DFT results

PBE+D3(BJ) predicts that a 2D slab of SiSSe (P3m1) (1-layer slab) (remark: doubtful) has a valence band maximum below the vacuum level of 5.56 eV. PBEsol predicts that a 2D slab of germanium phosphide has a valence band maximum below the vacuum level of 5.69 eV. r2SCAN+D3(BJ) predicts that the (010) facet of ordered Sc0.75Al0.25N (C2/m) (6.2 Å thick film) has a valence band maximum below the vacuum level of 3.59 eV. PBE predicts that the (010) facet of YScInN3 (Imm2) (9.5 Å thick film) has a valence band maximum below the vacuum level of 3.88 eV. PBE predicts that the (11-20) facet of GeSiCSn (P3m1) (7.4 Å thick film) has a valence band maximum below the vacuum level of 4.67 eV. HSE06 gives the (11-20) surface of GaAl2Sb3 (P3m1) (4.3 Å film) a valence band maximum below the vacuum level of 5.41 eV. PBEsol+D3(BJ) predicts that a 2D slab of Al4TeSeSO (remark: doubtful) has a valence band maximum below the vacuum level of 4.62 eV. PBEsol gives the (001) facet of ordered Si0.5Ge0.5 (C2/c) (H-capped slab of thickness 8.3 Å) a valence band maximum below the vacuum level of 4.95 eV. PBE+SOC gives the (001) facet of rock-salt lanthanum arsenide (Fm-3m) (15.5 Å thick film) a valence band maximum below the vacuum level of 3.67 eV. PBEsol+D3 predicts that the (110) facet of zinc-blende aluminum nitride (6.2 Å thick film) has a valence band maximum below the vacuum level of 5.80 eV. As measured, AlN (P63mc) has an ionisation energy of 9.5 eV (air-exposed epitaxial film, unchanged after sputter and anneal, synchrotron ARUPS). HSEsol gives a sheet of AlGa5Te3Se3 (remark: doubtful) a valence band maximum below the vacuum level of 5.81 eV. HSE06@PBE predicts that the (11-20) surface of Al2PAs (P3m1) (9.9 Å film) has a valence band maximum below the vacuum level of 5.97 eV. PBEsol predicts that the (11-20) facet of 2H-ScCuO2 (6.4 Å thick film) has a valence band maximum below the vacuum level of 4.40 eV. PBEsol predicts that the (11-20) surface of CdZnO2 (P3m1) (6.9 Å film) has a valence band maximum below the vacuum level of 5.92 eV. WC gives the (10-10) facet of Al6As5P (P31m) (6.0 Å thick film) a valence band maximum below the vacuum level of 5.42 eV. LDA gives the (10-10) surface of Sc2InAl3N6 (P31m) (14.8 Å film) a valence band maximum below the vacuum level of 4.58 eV.